First-principles data

| Compound | System | Method | Remark | Result |
|---|---|---|---|---|
| A15 V3Co | (110)-oriented surface, outermost layer V, subsurface Co and, on the other side, outermost layer V, subsurface V and Co | DFT-r2SCAN | - | mean surface energy 3.40 J/m²; mean tensile surface stress averaged over directions 2.0 N/m |
| monoclinic gallia | Pt dopant on a Ga site (PtGa), 4i site at (0.34, 0, 0.19) | r²SCAN with HSE06 band edges | further charges may be stable | unpaired electrons (charge +2) 1; unpaired electrons (charge +1) 0.00; unpaired electrons (charge 0) 1 |